Simulation summary

orthorhombic KCN (potassium cyanide) in Pmmn, No. 59 | r2SCAN | volume: 22.6 Å³/atom
tetragonal TiNbC in P4/nmm, No. 129 | PET-MAD-S 1.6 (machine-learned potential) | shear modulus (Hill average): 114.8 GPa | Young's modulus (Hill average): 284.6 GPa | elastic constant C11: 348.7 GPa | elastic constant C12: 146.7 GPa | elastic constant C13: 103.0 GPa | elastic constant C33: 261.3 GPa
rock-salt magnesium oxide, uniaxial [001] strain of -1% | PBEsol | calculated smallest direct gap: 4.675 eV; vs observed: unstrained MgO (rock salt, Fm-3m): band gap 7.7 eV
Sc3Pd2Zn in P4/mmm | PET-OMat-S (machine-learned potential) | shear modulus (Hill average): 38.59 GPa | Young's modulus (Hill average): 102.0 GPa | elastic constant C11: 133.8 GPa | elastic constant C12: 79.47 GPa | elastic constant C13: 75.08 GPa | elastic constant C33: 128.8 GPa
rhombohedral PbVO2 in R-3m, No. 166, +3% axial strain along [1-100] at fixed cross-section | r2SCAN | net magnetic moment: 0.46 μB/atom
hexagonal SnInAu in P63mc, No. 186 | PET-OMAD-S (machine-learned potential) | lowest optical phonon at the zone centre (negative if imaginary): 35.48 cm⁻¹
triclinic GaInAg2SeTe3 in P1, No. 1, under an applied pressure of 4 GPa | HSE06 | lowest optical phonon at the zone centre (negative if imaginary): 17.40 cm⁻¹
hexagonal TiBaAs2 in P63/mmc, No. 194, +3.6% biaxial strain in (0001), no Poisson relaxation | SevenNet-0 (machine-learned potential) (remark: without LO-TO splitting) | highest zone-center phonon frequency: 214 cm-1